Calculated properties

crystal, space group, case, method, remark, result
α-quartz SiO2, P3221, "fluorine diffusing interstitially, path: the lowest for long-range travel along one line, charge -1", r²SCAN, a rival form or path lies close; not checked against measurements, "minimum eigenvalue of ΔPij = Pij(saddle) − ⟨Pij(ground state)⟩, averaged over orientations, P being the elastic dipole tensor (positive for expansion) -6.5 eV; intermediate principal value of the saddle-point elastic dipole tensor relative to the orientation-averaged ground state (positive = expansive) -1.6 eV; maximum eigenvalue of the elastic dipole difference P_saddle − ⟨Pgs⟩, with ⟨ ⟩ the average over orientations (positive = expansive) 5.0 eV"
amorphous InGaZnO4 of low density (4.75 g/cm³), -, "O atom (bonded to 1 In and 3 Zn at 1.98 to 2.15 Å), defect-free, quenched sample 7", LAK on r2SCAN geometries, "such values missed their lab check; a learned potential made the glass; the sign means little, as η is near 1", C_Q (e²qQ/h) of ¹⁷O -2.73 MHz